Within rev-vdW-DF2, the surface reaction BHOC(CF$_{3}$)(CHC(CF$_{3}$)(O))(ads) → hfac(ads) + BH(ads) on Ru(0001) (hfac: hexafluoroacetylacetonate) (remark: not checked against measurements) is found to have a reaction energy (each species adsorbed separately) of 0.56 eV.
Within ωB97M-V//r²SCAN+rVV10, the reaction O-H* + Hf(MeCp)2Me2 → O-Hf(MeCp)2Me* + CH4 (Hf(MeCp)2Me2 = dimethylbis(methylcyclopentadienyl)hafnium) at a full inhibitor layer of acetic acid (bound by AcOH + OH* → C2H3O2* + H2O; 6.7 per nm²), less one molecule per cell, on amorphous HfO2 with 6.7 OH per nm² (1.19 nm² cell) (remark: not checked against measurements; a surface atom is drawn up, over an unknown barrier; one patch of a glass that a learned potential made) is found to have a reaction energy (from the separated reactants to the adsorbed products) of -1.81 eV and a reaction energy (from the separated reactants to the separated products) of -1.70 eV.